First-principles data

When polar orthorhombic HfO2 (space group Pca2_1) with 3.12% of the cations replaced by Ba and 6.25% by Ta (stress-free, one quasi-random Hf29Ta2BaO64 cell, single domain, axis 1 the long one and 3 along the polarization as counted from fluorite) is calculated with PBEsol (remark: not checked against measurements), the piezoelectric constant e33 is -1.42 C/m², the piezoelectric constant e31 is -1.80 C/m², the piezoelectric constant e32 is -1.45 C/m², the piezoelectric constant e15 is -0.21 C/m² and the piezoelectric constant e24 is 0.76 C/m².
We ran ωB97X-D3(BJ) on the gas-phase ligand exchange SiF4 + Al(N(CH3)2)3 → SiF3N(CH3)2 + Al(N(CH3)2)2F and found that its Si-N distance (new bond in the first product) is 1.67 Å, its Si-N Mayer bond order (new bond in the first product) is 1.26, its Hirshfeld charge on the Si in the first product is 0.60 e, its Al-F distance (new bond in the second product) is 1.66 Å, its Al-F Mayer bond order (new bond in the second product) is 1.05 and its Hirshfeld charge on the Al in the second product is 0.64 e.
When an isolated GeO2(100) slab of 6 cation planes built from the α-PbO2-like Pbcn phase (indexed on a 4.3 × 5.3 × 4.8 Å cell, with 1 HF taken up on each face per 25 Å² cell) is calculated with r2SCAN+rVV10 (remark: not checked against measurements; sensitive to the arrangement of H; the k-mesh can miss a band edge), the ionisation energy (mean of both faces) is 8.89 eV, the electron affinity (mean of both faces) is 5.94 eV and the calculated band gap (counting any surface states) is 2.95 eV.
When an O atom (in C5HF6O2; bonded to C, and to Ti of the surface; one of 2 alike) of reacted hexafluoroacetylacetone (enol) (split into C5HF6O2 (on Ti) and H (on O)) on bare (110) surface of rutile TiO2 (coverage 0.87 per nm²) is calculated with r2SCAN+rVV10 (remark: other products may be lower), the bond length O-C is 1.26 Å, the bond length O-Ti (to the surface) is 2.04 Å and the height above the adsorbate-free surface's top heavy atom is 0.8 Å.